Computed values

HSE06 on r²SCAN geometries gives an O atom (bonded to 1 In, 1 Ga and 1 Zn; 3.64 Å from the defect) at interstitial H (charge -1; as a hydroxyl; nearest metals Ga at 2.4 Å, Ga at 2.5 Å, In at 2.6 Å, Ga at 2.8 Å and In at 3.2 Å) in amorphous In-Ga-Zn-O (In:Ga:Zn = 2:3:1) (remark: such values missed their lab check; a learned potential made the glass; the structure isn't a minimum in HSE06; metals trap two of the electrons, and in HSE06 such forms are almost never as stable as charge +1) a ¹⁷O NMR quadrupolar coupling parameter C_Q of 5.65 MHz.
r2SCAN gives an O atom (bonded to 3 Ga at 1.86 to 1.88 Å) (the 3rd highest in coupling of 3 such) in amorphous In-Ga-O with In:Ga = 1:5 (melt-quench model no. 4, without defects) (remark: such values missed their lab check; a learned potential made the glass) a ¹⁷O NMR quadrupolar coupling parameter C_Q of 5.40 MHz and an EFG asymmetry parameter η of 0.18.